DFT results

Within DFT (PBEsol), CoFe (Cmm2) (+4.5% biaxial strain in the (010) plane) is found to have a total magnetic moment per atom of 2.1 Bohr magnetons per atom. In the lab, unstrained CoFe (Pm-3m) shows a saturation moment per atom of 2.42 μB (ordered alloy). Hf$_{3}$S$_{4}$Se$_{2}$ (Cm, no. 8) (+0.5% biaxial strain in the (010) plane) was studied in PBE+D3(BJ), where its lattice parameter along the a axis equals 13.42 angstrom, its b equals 3.635 angstrom, its unit-cell edge length c equals 8.658 angstrom, its density ρ equals 6.689 g/cm3, its mean nearest-neighbor separation equals 2.560 angstrom and its minimum first-shell distance around S equals 2.527 angstrom.